Calculated properties

Formula; Symmetry; System; Theory; Remark; Result
InAg4Au(100) slab; Cmmm, no. 65; d_slab = 6.1 Å; HSE06 hybrid DFT; doubtful; density of states within about 0.2 eV of the Fermi energy 0.244 states/eV per atom
InZn6Ba2; P-3m1, no. 164; -; DFT (PBEsol); -; B0 46 GPa
HgAg2GeSe3Te; Cm, no. 8; substitutional Cd on the Ag site, substituted fraction x = 1/8; PBEsol+D3(BJ); doubtful: it includes the strain energy of another functional's geometry; substitution energy -0.58 eV
InZnZr4(100) slab; C2/m, no. 12; d_slab = 14.6 Å; vdW-DF-C09; -; density of states within about 0.2 eV of the Fermi energy 1.161 states/eV per atom
SnV2(110) slab; I4/mmm, no. 139; d_slab = 6.9 Å; r2SCAN meta-GGA; -; surface energy σ 1.55 J m⁻²
Co3Ca2O8; C2/m, no. 12; substitutional Cl on the O site (site 1 of 3), substituted fraction x = 1/16; r2SCAN meta-GGA; -; "a-axis length 10.82 Å; b-axis lattice constant 5.808 Å; lattice parameter c 4.952 Å; mean distance between the dopant and its 3 nearest neighbours 2.316 Å; per-atom volume change ΔV/V0 3.432 %"
RhSb; -; (001) slab, film thickness ~10 Å; HSE06 hybrid DFT; -; computed band-gap energy 0.00 eV
TaHf2Ca3N6; C2/m, no. 12; -; DFT-LDA; -; density of states within about 0.4 eV of the Fermi energy 0.158 states/eV per atom
TiZnO3(110) slab; Cmc21, no. 36; d_slab = 11.8 Å; HSE06 hybrid DFT; -; surface energy σ 0.98 J m⁻²
Al3NiMn2(110) slab; P4/mmm, no. 123; d_slab = 7.8 Å; PBEsol+DMFT; -; "largest screened d-shell local moment in the paramagnetic phase 3.331 μB; maximum equal-time d-shell moment 3.506 μB"
GaPtMg2Sr(100) slab; I4mm, no. 107; d_slab = 8.7 Å; HSE06 hybrid DFT; -; density of states within about 0.2 eV of the Fermi energy 0.443 states/eV per atom
Al2GaN2P; Cm, no. 8; -; PET-OMAD-S (machine-learned potential); -; B0 131 GPa
Pd4Mo4VTi3; I4mm, no. 107; -; r2SCAN meta-GGA; -; formation energy -0.37 eV atom⁻¹
PtTa; Pmma, no. 51; -; PET-OMAD-S (machine-learned potential); -; formation energy -0.66 eV atom⁻¹
AlIr2TaSr; I-4m2, no. 119; -; HSE06 hybrid DFT; -; density of states within about 0.4 eV of the Fermi energy 0.538 states/eV per atom
VBaF6(11-20) slab; R-3, no. 148; d_slab = 3.7 Å; r2SCAN meta-GGA; -; ionisation energy 6.22 eV